First-principles data

Calculations on a (110)-oriented ordered PbS₀.₅Se₀.₅ surface (P4mm, no. 99) (9.2 Å film) with HSE06@PBE yield an ionization energy of 4.92 eV.
With PBEsol, we obtain for the (010) surface of KCNS (Pbcm) (13.1 Å film) an ionization energy of 5.96 eV.